Computed values

Within r2SCAN+D3(BJ), NbSeS (space group Pm, #6) is found to have a mean distance between the niobium site and the 6 closest atoms of 2.533 angstrom.